Calculated properties

Q: What does r2SCAN meta-GGA give for Si$_{2}$CN$_{4}$ in Aea2 (remark: without LO-TO splitting)?
A: The maximum zone-center phonon frequency (no LO-TO splitting) is 2336 cm^-1.

Task: estimate the r2SCAN+rVV10 result for Cu2FeBr4 in I-42m.
Answer: net magnetic moment μ 0.00 μ_B/atom